{"compound": "C1 N4 Nb4", "space_group": "I4/m", "method": "r2SCAN meta-GGA", "average DOS within approximately ±0.4 eV of the Fermi level [states/eV per atom]": 0.201}
{"compound": "TiSn3S4Te2Se2", "space_group": "Cm", "method": "DFT-LDA", "average DOS within approximately ±0.4 eV of the Fermi level [states/eV per atom]": 0.311, "energy relative to the composition-weighted average of TiSn3S4Te4 and TiSn3S4Se4 in their R3m forms [meV/atom]": -8.218}
{"compound": "Ni1 Si2 Ti1", "space_group": "P4/mmm", "method": "DFT (PBEsol)", "average DOS within approximately ±0.4 eV of the Fermi level [states/eV per atom]": 0.529}
{"compound": "LaPt2Si2", "space_group": "P4/nmm", "system": "Pd substituting for Pt (4-fold site), 12.5% Pd", "method": "r2SCAN+rVV10", "average DOS within approximately ±0.4 eV of the Fermi level [states/eV per atom]": 0.449}
{"compound": "InAl2N2As", "space_group": "I-4m2", "method": "r2SCAN meta-GGA", "average DOS within approximately ±0.4 eV of the Fermi level [states/eV per atom]": 0.118}
{"compound": "Al6 Nb1 Ti1", "space_group": "Cmmm", "system": "Nb_{Ti}[0] defect, simulation box of 48 atoms", "method": "DFT (PBE)", "average DOS within approximately ±0.4 eV of the Fermi level [states/eV per atom]": 0.310}
{"compound": "Al2 Ge1 Mn2 Pb1", "space_group": "P4mm", "system": "Mo_{Mn} defect, Mo doping level: 25%", "method": "PBE+rVV10L", "average DOS within approximately ±0.4 eV of the Fermi level [states/eV per atom]": 0.495, "spin polarization near the Fermi level [%]": -9.68, "net spin magnetisation per cell [μ_B]": 7.264, "maximum local spin moment [μ_B]": 2.370}
{"compound": "Hf1 Se6 Ti1 Zr1", "space_group": "P3m1", "method": "DFT-LDA", "average DOS within approximately ±0.4 eV of the Fermi level [states/eV per atom]": 0.225}
{"compound": "ordered Ta0.5Nb0.5W", "space_group": "P2/m", "system": "Zr_{Nb} defect, Zr doping level: 12.5%", "method": "DFT (PBE)", "remark": "doubtful: the k-mesh, or the interpolation on it, may be too coarse", "average DOS within approximately ±0.4 eV of the Fermi level [states/eV per atom]": 0.732}
{"compound": "Bi1 Ga2 Sb1", "space_group": "R3m", "system": "Te_{Bi} defect, Te doping level: 14.3%", "method": "PW91", "average DOS within approximately ±0.4 eV of the Fermi level [states/eV per atom]": 0.125}
{"compound": "ordered SnS0.5SeTe0.5", "space_group": "P3m1", "method": "PBE+D3(BJ)", "average DOS within approximately ±0.4 eV of the Fermi level [states/eV per atom]": 0.255}
{"compound": "Ti2CN", "space_group": "Cmmm", "system": "Sn substituting for Ti (site 1 of 4), 12.5% Sn", "method": "WC", "average DOS within approximately ±0.4 eV of the Fermi level [states/eV per atom]": 0.318}
{"compound": "C7 Ta5 Zr2", "space_group": "C2/m", "system": "P_{C} defect (site 3 of 4), site fraction 1/21", "method": "DFT (PBEsol)", "average DOS within approximately ±0.4 eV of the Fermi level [states/eV per atom]": 0.291}
{"compound": "Sc1 Zr1", "space_group": "P3m1", "method": "rSCAN", "average DOS within approximately ±0.4 eV of the Fermi level [states/eV per atom]": 1.280}
{"compound": "Mo1 W2", "space_group": "I4/mmm", "method": "BLYP", "average DOS within approximately ±0.4 eV of the Fermi level [states/eV per atom]": 0.572}
{"compound": "C1 N2 Ti3", "space_group": "P-3m1", "system": "N_{i}[0] defect, simulation box of 24 atoms", "method": "DFT (PBE)", "average DOS within approximately ±0.4 eV of the Fermi level [states/eV per atom]": 0.334}
{"compound": "D023 HfAl3", "space_group": "I4/mmm", "system": "Ta substituting for Hf, 1 in 10", "method": "DFT-LDA", "average DOS within approximately ±0.4 eV of the Fermi level [states/eV per atom]": 0.282}
{"compound": "Ge6 Sc5 Ta5", "space_group": "Pm", "method": "DFT (PBE)", "average DOS within approximately ±0.4 eV of the Fermi level [states/eV per atom]": 0.644}
{"compound": "ordered SnSi1.5Ge0.5C2", "space_group": "P3m1", "method": "DFT (PBEsol)", "average DOS within approximately ±0.4 eV of the Fermi level [states/eV per atom]": 0.106}
{"compound": "ordered Hf0.125Zr0.125Ti0.75N", "space_group": "P2/m", "method": "r2SCAN meta-GGA", "average DOS within approximately ±0.4 eV of the Fermi level [states/eV per atom]": 0.390, "energy relative to the composition-weighted average of ZrTi3N4 and HfTi3N4 in their R-3m forms [meV/atom]": 0.744}
{"compound": "Co1 Ni1 Pt1 Ru1", "space_group": "P4mm", "system": "Cu_{Co} defect, Cu doping level: 25%", "method": "DFT (PBE)", "remark": "doubtful", "average DOS within approximately ±0.4 eV of the Fermi level [states/eV per atom]": 1.338, "net spin magnetisation per cell [μ_B]": 2.742, "maximum local spin moment [μ_B]": 1.103}
{"compound": "Ge2 Si2 Ta1 W1", "space_group": "Amm2", "system": "Al_{Ge} defect (next to 5 Si, 2 Ta and 3 W), site fraction 1/12", "method": "DFT (PBE)", "average DOS within approximately ±0.4 eV of the Fermi level [states/eV per atom]": 0.275}
{"compound": "Mn1 Ni6 Se8", "space_group": "Fm-3m", "system": "Va_{Se}[0] defect (5-fold site), simulation box of 30 atoms", "method": "DFT (PBEsol)", "average DOS within approximately ±0.4 eV of the Fermi level [states/eV per atom]": 0.834, "spin polarization near the Fermi level [%]": 7.20, "maximum local spin moment [μ_B]": 3.136}
{"compound": "Au", "space_group": "Fm-3m", "system": "H_{i}[0] defect, simulation box of 27 atoms", "method": "DFT (PBEsol)", "remark": "doubtful: the k-mesh, or the interpolation on it, may be too coarse", "average DOS within approximately ±0.4 eV of the Fermi level [states/eV per atom]": 0.279}